Computed values

3C-carborundum, platinum replacing silicon, 3C polytype, charge -1, spin 3/2, about Td symmetry, nucleus: C with 4 Si at 1.89 Å, 5.66 Å from the atom with the most spin, mean of 12 alike by r2SCAN on HSE06 geometries → atomic spin population (Voronoi partitioning) 0.001 electrons
bare C54-TiSi2(001), N atom (bonded to 2 C and Ta; N-C 1.43 to 1.45 Å, N-Ta 2.04 Å; one of 4 alike) of intact adsorbed Ta(NMe2)5, coverage 0.64 per nm² by PBEsol ΔSCF on r2SCAN+rVV10 geometries (remark: its lab check passed, but had no case like this; the thin slab distorts; the surface is metastable, as it has a lower form; at best metastable, as a reacted form is lower; the hole is probably overscreened in this small cell) → BE(N 1s) relative to the Fermi edge with single-line experimental calibration 398.62 eV
gallium mononitride, cadmium replacing gallium, charge 0, spin 1/2, about Cs symmetry, nucleus: Cd with 4 N at 2.14 to 2.26 Å, part of the defect, 2.26 Å from the atom with the most spin by PBEsol on HSE06 geometries (remark: the isotropic part lacks core polarization) → isotropic part of the hyperfine interaction with cadmium-111 126 MHz, b(¹¹¹Cd) [A∥ = a + 2b] -26.7 MHz
hafnium zirconate [No. 7], yttrium–strontium defect pair (Y_Hf–Sr_Hf), chemically ordered alloy, most stable configuration at every charge state by hybrid DFT (HSE06) (remark: the pair may not be bound; not checked against measurements) → change in charged-state formation energy at EF = VBM, q = -3, hydrostatic ΔV/V = -1.5% 493 meV, change in charged-state formation energy at EF = VBM, q = -3, hydrostatic ΔV/V = +1.5% -470 meV, strain-induced shift in formation energy under -2% in-plane biaxial strain on (001), q = -3, EF = E_VBM 746 meV, strain-induced shift in formation energy under +2% in-plane biaxial strain on (001), q = -3, EF = E_VBM -708 meV, formation energy relative to the unstrained crystal at -1% strain under [100] uniaxial stress, charge -3, Fermi energy at the valence band edge 39 meV, formation energy relative to the unstrained crystal at +1% strain under [100] uniaxial stress, charge -3, Fermi energy at the valence band edge -44 meV
N₂H₄ on Ru(0001) with 1.3 hfac nm⁻² preadsorbed, 1.59 nm² cell, hfac: hexafluoroacetylacetonate by rev-vdW-DF2 (remark: this method missed its lab check on clean surfaces) → adsorption energy ΔE_ads (exothermic negative) -2.49 eV
the gas-phase protolysis CrO2Cl2 + N2H4 → CrO2(NH2NH)Cl + HCl by ωB97M-V//ωB97X-D3(BJ) → Eckart tunneling correction factor for the highest transition state at 100 °C 1, Eckart tunneling correction factor for the highest transition state at 200 °C 1, Eckart tunneling correction factor for the highest transition state at 300 °C 1, Eckart tunneling correction factor for the highest transition state at 400 °C 1
zinc-blende GeSi [F-43m], Co on Ge's site, ordered model, neutral, 1 unpaired electron, 1e20 defects/cm³ by HSE06 (partly with r2SCAN force constants) + T-matrix and Boltzmann transport (remark: the same calculation in r2SCAN missed its lab check; leaves out scattering by the defect's spin or reorientation; rough, as its electronic state depends on the k-points; the real, disordered material conducts heat much less well) → kL (T = 300 K, boundary scattering length 20 nm) 7.73 W/(m·K), kL (T = 300 K, boundary scattering length 100 nm) 14.8 W/(m·K), kL (T = 300 K, boundary scattering length 1000 nm) 22.0 W/(m·K)
intact Si–O bond close to the interface of SiO₂ on Si₀.₅Ge₀.₅(001) strained to the Si lattice, 0.6 Å into the Si0.5Ge0.5 from interface 1, total charge 0, reaction: Si-O + NH3 → Si-NH2 + H-O by RPBE + transition-state theory with a kT/h prefactor (remark: one path at one site in one model; the bonds that change differ from those named; more than one step, with one saddle converged; not checked against measurements) → log10 of the ZPE-corrected forward rate constant in s⁻¹ at 125 °C -6.6, log10 of the ZPE-corrected forward rate constant in s⁻¹ at 400 °C 1.6
m-zirconium(IV) oxide, silicon–nitrogen defect pair (Si_Zr–N_O), ground-state structure at each charge state q by DFT (r2SCAN) (remark: not checked against measurements) → lowest eigenvalue of the elastic dipole tensor in charge state -1, with the Fermi level at the VBM (positive for lattice expansion) -3.6 eV, middle of the three eigenvalues of the elastic dipole P, charge state q = -1, Fermi level pinned at the VBM, P > 0 for expansion 3.7 eV, maximum eigenvalue of the elastic dipole tensor Pij for q = -1 and EF = E_VBM (positive = expansive) 10.2 eV
Al₅W [No. 182], vacancy–oxygen defect pair (V_Al–Oᵢ), vacancy on the 2d Al site, in a hole beside the vacant site by RPBE + defect scattering theory (remark: not checked against measurements; only the initial slope, as a whole at.% may add far less; probably only metastable against splitting into two defects) → Tr(Δρ0)/(3c) (c → 0) 53.6 μΩ cm per at.%
strained Si pseudomorphic on Si₀.₇₅Ge₀.₂₅(001), Si atom (bonded to 4 Si at 2.36 to 2.37 Å; 2.9 Å from the defect's centre; 2.0 Å into the Si from the interface) at interstitial H (charge -1; 1.9 Å into the Si from the interface) in a stack by PBEsol ΔSCF on HSE06 geometries (remark: atoms' shifts narrowly missed their lab check; one small model of the interface; the frozen core made Si's shifts 12% too large in test molecules) → Si 2p binding energy shift with respect to the same atom without the defect -0.24 eV, contribution of initial-state effects to the silicon 2p XPS shift compared with the same atom without the defect -0.24 eV, ΔEB^final(Si 2p), screening term only, vs. the same atom without the defect 0.00 eV
moly disulfide, recoiling S atom, 2H stacking, PKA with 3 bonded Mo, 150-atom cell, 0 K, lattice from r2SCAN+rVV10, launched along [-0.11 -0.89 1 -0.55] (104° from a bonded neighbour), path 1.1 Å from the S atom 4.7 Å in front, one trajectory with 14.3 eV recoil energy by RPBE on r2SCAN geometries (remark: not checked against measurements) → highest potential energy of any trajectory frame, referenced to the ideal crystal 10.81 eV
amorphous indium gallium oxide with an atomic In:Ga ratio of 2:1, In atom (neighbours O at 2.07, 2.11, 2.30, 2.30 and 2.55 Å; H at 1.76 Å; nearest metal In at 3.03 Å; 1.76 Å from the defect) at an O vacancy holding one H (charge -1; as H on metal; the missing O was bonded to 2 In and 1 Ga; nearest metals In at 1.6 Å, Ga at 1.8 Å, In at 2.2 Å, In at 3.5 Å and In at 3.5 Å) by LAK on r2SCAN geometries (remark: such values missed their lab check, which had only other elements; a learned potential made the glass; it may ionize in a larger cell; metals trap two of the electrons, and in HSE06 such forms are almost never as stable as charge +1) → ¹¹⁵In quadrupolar coupling constant C_Q -434 MHz, asymmetry parameter of the nuclear quadrupole interaction 0.68
elementary step Al(CH₃)₂Cl* → Al(CH₃)₂* + Cl* over Al/Sc-terminated Al₃Sc(111) with 16.4 Al adatoms per nm², surface cell area 1.16 nm² by rev-vdW-DF2 (remark: the surface itself rearranges) → breaking Al-Cl bond distance at the TS 3.20 angstrom, transition-state imaginary-mode wavenumber with immobile slab atoms, sign dropped 47 cm-1, transition-state net Bader charge of the adsorbate -0.56 e, zero-point energy contribution to the forward activation barrier -0.02 eV
amorphous InGaZnO₄ with 6.9 OH/nm², band of the Ga-O stretch of OH bonded to Ga (2 modes per cell) at the reacting site after the step O-GaMe2* + H2O → O-GaMe(OH)* + CH4 (earlier: GaMe3 binds at O-H and loses Me as CH4), cell area 1.2 nm² by DFT (PBEsol) (remark: not checked against measurements; one small patch, and a learned potential made the glass; the product may have lower forms; rough, from few k-points) → infrared intensity per cell, sum of the two in-plane polarizations 330 km/mol
(0001) surface of β-Si₃N₄ terminated by NH₂ (6.0 nm⁻²) and NH (6.0 nm⁻²), etch step (*N)2(*NH)Sn(NH2) + HF(g) + H2O(g) → (*N)2(*NH)SnF + H2O(g) + NH3(g) (HF replacing NH2, with H2O as the proton's relay; Sn in place of the reacting Si atom), 1.50 nm² surface cell by HSE06-D3(BJ)//r2SCAN+rVV10 with a ωB97M-V cluster correction (remark: r2SCAN+rVV10 missed its lab check on barriers) → max(E_later − E_earlier) over all pairs of states on the reaction pathway, desorption included 0.93 eV